DFT results

aluminum substituting for a threefold-coordinated silicon atom bonded to three nitrogen atoms close to the interface of SiO2 on Si3N4, within non-crystalline Si3N4, 2.0 Å from interface no. 1 by HSE06 (remark: one site in one model; this method missed its lab check) → thermodynamic charge-state transition energy (0/-1) measured from the valence band top of amorphous Si3N4 3.20 eV